LAK + defect scattering theory gives an Al vacancy in tetragonal Al<sub>3</sub>Zr (space group I4/mmm) (the 4e Al site, D023 structure) (remark: not checked against measurements) an isotropic average of the dilute-limit defect resistivity per at.% of 20.2 μΩ cm per at.%.
HISS gives one N atom replacing one O atom in amorphous In-Ga-Zn oxide (In:Ga:Zn atomic ratio 1:4:1) (at an O site originally bonded to Ga at 1.83 Å, Ga at 1.92 Å, Ga at 2.15 Å) (remark: a learned potential made the glass; not checked against measurements, and a related check on crystals missed; a single hole may be bound too weakly; one site in one model; includes a lasting rearrangement of the glass) a correlation energy U of -0.27 eV.